[r2SCAN] tetragonal ThRuSiN (P4/nmm, No. 129): formation energy = -1.24 eV/atom
[PBEsol] orthorhombic bismuth titanium oxide (Bi₂TiO₅) (Cmc2₁, No. 36): density = 7.51 g/cm³, energy above competing phases = 19 meV/atom
[HSE06] tetragonal silver copper tantalum telluride (Ag₂CuTaTe₄) (P-42m, No. 111): calculated least direct gap = 2.26 eV
[r2SCAN] trigonal Ni-Pt-Sn compound Ni₃Pt₂Sn₄ (P3m1, No. 156): bulk modulus = 140 GPa